Calculated properties

At the HSE06 ΔSCF on r2SCAN+rVV10 geometries level, a C atom (in CH3; bonded to 3 H, and to Si of the surface) of reacted ZnMe2 (split into CH3Zn (on Si) and CH3 (on Si)) on H-terminated Si(100)-(2×1) (one H per dimer atom) (coverage 0.85 × 10¹⁴ cm⁻²) (remark: not checked against measurements; other products may be lower) shows a core-level C 1s binding-energy shift (relative to C bonded to 3 H and Zn in gaseous ZnMe2) of -0.53 eV.

According to DFT (r2SCAN), a Zn atom (bonded to 4 O; 3.53 Å from the defect) at interstitial H (charge +1; as a hydroxyl; nearest metals In at 2.6 Å, Zn at 2.6 Å, In at 2.6 Å, Ga at 2.7 Å and Zn at 2.9 Å) in a-InGaZnO4 obtained at a quenching rate of 3 K ps⁻¹ (remark: such values missed their lab check; a learned potential made the glass; includes a lasting rearrangement of the glass) has a nuclear quadrupole coupling constant C_Q of ⁶⁷Zn of 13.6 MHz and a quadrupole asymmetry parameter η of 0.75.

At the DFT (LDA) level, α-PbO2-type TiO2 with 1 Be for Ti and 1 O vacancy in 8 formula units (lowest arrangement found, stress-free) (remark: the same calculation in r2SCAN+rVV10 missed its lab check; the α-PbO2-type cell is partly reconstructed; these methods wrongly put other TiO2 phases below rutile; the α-PbO2-type cell's phonons weren't tested) shows a relative phase energy E − E(rutile) of -21.6 meV per formula unit.

According to transition-state theory on rev-vdW-DF2//r2SCAN+rVV10, the reaction MoO2Cl2 → MoO2Cl* + Cl* at a full inhibitor layer of isopropanol (bound by iPrOH → C3H7O* + ½ H2; 3.9 per nm²), less one molecule per cell, on clean (110) facet of Mo (1.54 nm² periodic slab, gas held at 10 Pa) (remark: not checked against measurements; an upper limit; with estimated vibrations) has a log10 of net reaction events per site per second at 250 °C, disregarding competing reactions of 4.2, a log10 of net reaction events per site per second at 400 °C, disregarding competing reactions of 4.2 and a log10 of net reaction events per site per second at 550 °C, disregarding competing reactions of 4.1.

According to harmonic transition-state theory on rev-vdW-DF2, the dissociation of SiCl3N(C(CH3)(NCH3))(CH3)* into Me-amd* and SiCl3* on Si-terminated CoSi2(111) (Me-amd: N,N'-dimethylacetamidinate) (remark: this method missed its lab check on barriers; only an estimate, as no saddle converged) has a log10 of the reverse rate coefficient in s⁻¹ per surface site at 300 °C, for unit coverages of the reacting species of -5.1 and a log10 of the fraction of gas-phase collisions with the surface that lead to reaction at 300 °C of -7.8.

According to r2SCAN+rVV10, SiH4 adsorbed on bare zinc-blende ZnS(110) (undissociated, 0.82 molecules/nm²) has a shortest H(adsorbate)-Zn(surface) bond length of 2.01 angstrom and a largest Δd(Si-H) on adsorption of 0.025 angstrom.

According to transition-state theory on optB88-vdW//r2SCAN+rVV10, the reaction [C4H10O3P]H* + HfCp(NMe2)3 → [C4H10O3P]Hf(C5H5)(NMe2)2* + HNMe2 (HfCp(NMe2)3 = (cyclopentadienyl)tris(dimethylamido)hafnium) at a full inhibitor layer of butylphosphonic acid (bound by BuPO3H2 → PC4H10O3* + ½ H2; 5.7 per nm²) on clean (0001) facet of Ru (1.57 nm² periodic slab, gas held at 10 Pa) (remark: not checked against measurements; from a constrained structure, not a true saddle; its electronic state is in doubt; the final products' energy is unknown; the reference layer relaxed to a lower form; with estimated vibrations) has a log10 of net reaction events per site per second at 150 °C, disregarding competing reactions of -69.2, a log10 of net reaction events per site per second at 250 °C, disregarding competing reactions of -57.3 and a log10 of net reaction events per site per second at 350 °C, disregarding competing reactions of -49.2.

According to DFT-PBEsol, the band of the N-H stretch of NH bonded to three Ti (12 modes per cell) on TiN(111), with a full layer of NH in the places of the next N (0.9 nm² cell) (remark: such values missed their lab check in r2SCAN+rVV10; an idealized termination) has an intensity-weighted harmonic frequency ΣI_iω_i/ΣI_i of 3419 1/cm.

At the r2SCAN+rVV10//rev-vdW-DF2 level, the bond-breaking step that turns adsorbed CH3CHCH2 into adsorbed CH2CHCH2 plus hydrogen adatom on Al/Rh-terminated RhAl(110) (remark: the same calculation in rev-vdW-DF2 missed its lab check) shows a transition-state energy relative to the adsorbed reactant of 0.64 eV and a transition-state energy referenced to the vapor-phase reactant of -0.56 eV.

According to LAK on r2SCAN geometries, an In atom (bonded to 5 O at 2.07 to 2.30 Å) in amorphous In-Ga oxide (In:Ga = 3:1) (defect-free, quenched sample 4) (remark: such values missed their lab check, which had only other elements; a learned potential made the glass) has a ¹¹⁵In nuclear quadrupole coupling constant (C_Q) of 292 MHz.

According to DFT (r2SCAN), a freestanding (100) thin film (t = 0.77 nm) of NiSi in Pnma (12-atomic-layer slab, both surfaces Si-terminated, unrelaxed spacing of 0.87 Å to the subsurface Ni layer, ordered Cl adlayer (5.4 atoms/nm²) on the top surface, T = 300 K, transport along [010]) (remark: not checked against measurements) has a ballistic conductance per width G/W at -0.2 eV relative to the Fermi level of 6.24 G₀/nm, a ballistic conductance per width G/W at -0.1 eV relative to the Fermi level of 5.72 G₀/nm, a ballistic conductance per width G/W at +0.1 eV relative to the Fermi level of 5.77 G₀/nm and a ballistic conductance per width G/W at +0.2 eV relative to the Fermi level of 4.62 G₀/nm.

At the hybrid DFT (HSE06) level, Hf0.5Zr0.5O2 with the monoclinic P21/c structure, Eu acceptors on 6.25% of the cation sublattice, O-site vacancies (1.56%) providing charge compensation (zero stress, one Hf15Zr15Eu2O63 special quasirandom structure (SQS)) (remark: not checked against measurements; 4f levels left out) shows a calculated VBM–CBM gap (counting any defect levels) of 5.13 eV.

According to r2SCAN on r2SCAN+rVV10 geometries, intact adsorbed CpH on bare NiAl(110) (coverage 1.08 per nm²) has a Φ (with adsorbate) of 3.80 eV.

According to r2SCAN-D4//ωB97X-D3(BJ), gaseous Ir(CO)3 (name: tricarbonyliridium) (remark: not checked against measurements) has an IE_v of 8.19 eV, an ionization energy (adiabatic) of 7.95 eV, a vertical EA of 1.96 eV, an electron affinity (adiabatic) of 2.71 eV and a vertical detachment energy of the anion of 3.45 eV.

According to harmonic transition-state theory on RPBE//rev-vdW-DF2, the reaction cyclo[CH(Si)CHCHCHCH]* → (Cp)* + Si* on Ru/Si-terminated CsCl-type RuSi(110) has a log10 k_fwd (s⁻¹) at 200 °C of 7.7, a log10 k_fwd (s⁻¹) at 300 °C of 8.7, a log10 k_fwd (s⁻¹) at 400 °C of 9.3 and a log10 of the reverse rate coefficient in s⁻¹ per surface site at 300 °C, for unit coverages of the reacting species of 10.7.

According to HSE06-D3(BJ), the band of the O-H stretch of hydrogen-bonded OH bonded to Si (the higher in wavenumber of 2 such; 2 modes per cell) on SiO2 (amorphous, surface OH: 4.1 nm⁻²) (supercell cross-section 1.5 nm²) (remark: such values missed their lab check in r2SCAN+rVV10; one small patch, and a learned potential made the glass) has an intensity-weighted harmonic frequency ΣI_iω_i/ΣI_i of 3670 1/cm.

At the PBE0-D3(BJ)//ωB97X-D3(BJ) level, the gas-phase dissociative electron attachment e⁻ + W(C2Me2)(CO)4 → W(CO)4⁻ + MeC≡CMe (C2Me2: 2-butyne) (remark: not checked against measurements) shows a thermochemical threshold at 0 K of 0.50 eV.

At the DFT-PBEsol level, the m-HfO2(-111)-supported Pt_3 cluster (bare support) (lowest-energy isomer identified, without surface reaction) (remark: the same calculation in r2SCAN+rVV10 missed its lab check; the program warned about an electronic state) shows an E_b/n relative to isolated gas-phase atoms (positive = bound) of 4.50 eV.

At the r2SCAN+rVV10 level, a Mo atom (in ClMoO2; bonded to 2 O and Cl, and to Rh of the surface) of the adsorbed product of the step MoO2Cl2 → MoO2Cl* + Cl* on uncovered (111) face of rhodium (coverage 1.01 × 10¹⁴ cm⁻²) (remark: the product may have lower forms) shows a bond length d(Mo-O) of 1.76 angstrom, a bond length d(Mo-Cl) of 2.26 angstrom, a molybdenum–rhodium bond distance to the surface of 2.43 angstrom and a vertical position with respect to the top non-H surface atom prior to adsorption of 2.1 angstrom.

According to PBE0-D3(BJ)//ωB97X-D3(BJ), the gas-phase dissociative electron attachment e⁻ + SnFBr2 → SnBr2⁻ + F (remark: not checked against measurements) has a thermochemical threshold at 0 K of 1.21 eV.

At the PBEsol on HSE06 geometries level, a vacancy–F defect pair (V_In–F_O) in bixbyite In2O3 in Ia-3 (charge -1, spin 1/2, on the In site with 6 O at a mean 2.19 Å, about C1 symmetry, nucleus: O with 3 In at 2.10 to 2.11 Å, 2.99 Å from the atom with the most spin) (remark: this charge is never the stable one) shows a Fermi contact hyperfine coupling a_iso of ¹⁷O of -5.75 MHz, an anisotropic ¹⁷O hyperfine coupling constant b (A∥ = a + 2b) of -13.1 MHz, a C_Q(¹⁷O) of 3.13 MHz and a net spin within the atom's Voronoi cell of 0.086 electrons.

At the r2SCAN+rVV10 level, a gain peak (mostly the O-H stretch of weakly hydrogen-bonded OH bonded to Hf and three Mg) in the infrared difference spectrum (after less before, reacting groups only, field normal to the surface, 20 cm-1 line width) of the step O-H* + HfCl4 → O-HfCl3* + HCl on hydroxylated MgO(111), with 13.1 bridging OH per nm² (0.9 nm² cell) (remark: such values missed their lab check in r2SCAN+rVV10; the product may have lower forms) shows a harmonic wavenumber of 3682 1/cm.

At the hybrid DFT (HSE06) level, a H–C defect pair (H_i–C_O) in m-ZrO2 (charge 0, spin 1/2, on the O site with 3 Zr at a mean 2.09 Å, about C1 symmetry, nucleus: Zr with 6 O at 2.04 to 2.29 Å and 1 C at 2.33 Å, 2.33 Å from the atom with the most spin) (remark: this charge is never the stable one; the isotropic part lacks core polarization) shows a ⁹¹Zr anisotropic hyperfine coupling constant b (A∥ = a + 2b) of -6.53 MHz.

At the DFT (r2SCAN) level, an O atom (bonded to 2 In and 1 Ga; 2.70 Å from the defect) at an O vacancy (charge 0; the missing O was bonded to 2 In and 1 Ga; nearest metals Ga at 1.6 Å, In at 1.8 Å, In at 1.9 Å, In at 3.1 Å and Ga at 3.3 Å) in non-crystalline In–Ga–Zn oxide with [In]:[Ga]:[Zn] = 4:2:3 (remark: such values missed their lab check; a learned potential made the glass) shows a nuclear quadrupole coupling constant C_Q of ¹⁷O of 4.33 MHz and a quadrupole asymmetry parameter η of 0.43.

At the scalar-relativistic r2SCAN level, an isolated system of one neutral vanadium atom and one neutral technetium atom (different orbitals for different spins, lowest state found) shows a ⟨S**2⟩ at r = 0.25 Å of 0.00, a ⟨S**2⟩ at r = 0.3 Å of 2.04, a ⟨S**2⟩ at r = 0.35 Å of 2.01, a ⟨S**2⟩ at r = 0.4 Å of 2.01, a ⟨S**2⟩ at r = 0.45 Å of 1.01 and a ⟨S**2⟩ at r = 0.5 Å of 1.01.

At the RPBE-D3//r2SCAN+rVV10 level, SiH3(NMe2) adsorbed on bare wurtzite ZnO(10-10) (undissociated, 0.75 molecules/nm²) (remark: not checked against measurements; at best metastable, as a reacted form is lower in r2SCAN+rVV10) shows an adsorbate binding energy E_b (more negative = stronger binding) of -1.45 eV.

At the LAK on r2SCAN geometries level, ZnO (P63mc) with Al on 2.08% of the Zn sites (8.8×10²⁰ cm⁻³) (periodic array of neutral dopants, at the undoped r2SCAN lattice, no spin-orbit coupling) (remark: not checked against measurements) shows a Fermi energy above the conduction band edge for jellium doping of the pure host to the same electron density of 1.026 eV.

According to PBE0-D3(BJ)//ωB97X-D3(BJ), the gas-phase dissociative ionization e⁻ + Al(iPr)Cl → Al(iPr)⁺ + Cl + 2 e⁻ (remark: not checked against measurements) has a thermochemical threshold at 0 K of 10.86 eV.

According to ωB97M-V/SMD//B3LYP-D4 with no outer waters, [Fe(C6H6O7)(H2O)4]⁺ dissolved in water (octahedral, sextet, ligand bound by 1 alcohol O and 1 carboxyl O, protonated at carboxyl O ×2; ligand, in any protonation state: citrate) has a Wiberg bond order from Fe to the ligand's alcohol O of 0.62, a Fe–O(carboxy) WBI of 0.32, a minimum Fe–water Wiberg bond order of 0.18 and a max Wiberg BO for Fe–aqua bonds of 0.22.

According to ωB97M-V//r2SCAN+rVV10, the reaction N-Zr(C5H5)(NMe2)2* + NH3 → N-Zr(C5H5)(NH2)(NMe2)* + HNMe2 (co-reactant's ligand exchange; following N-H* + ZrCp(NMe2)3 → N-Zr(C5H5)(NMe2)2* + HNMe2; the grafted Zr is bonded to one NH of the surface) on β-Si3N4 (0001) surface with NH2 and NH densities of 6.0 and 6.0 nm⁻², respectively (periodic surface cell, 1.50 nm²) (remark: not checked against measurements) has an adsorption energy before reaction (negative if bound) of -0.38 eV, a net reaction energy including product desorption, from separated reactants to separated products of 0.15 eV, an overall reaction energy at the best site found, separated reactants to separated products of -0.07 eV, a reaction energy ΔE, separated reactants → adsorbed products (before desorption) of -0.02 eV and a product desorption energy of 0.17 eV.

According to DFT (r2SCAN), H interstitial near the amorphous HfO2/amorphous InGaZnO4 interface (d = 3.7 Å from interface 2 into a-HfO2, bonding: 1 O (q = +1), 2 Hf (q = -1), E_F = VBM of a-InGaZnO4, reference: molecular H2) (remark: one site in one model; not checked against measurements) has a formation energy (q = +1) of -2.36 eV.

According to r2SCAN+rVV10, Fe single atom on pristine GaS monolayer, free-standing (remark: this method missed its lab check) has a maximum binding energy over all sites, relative to the free atom (positive = bound) of 2.74 eV, an energy at the top of the pass-through barrier, relative to the atom far from the sheet of -0.69 eV, an E_f at the lowest-energy site (μ_Fe = bulk Fe) of 2.14 eV and an energy relative to bulk Fe at the transition state for passing through of 4.19 eV.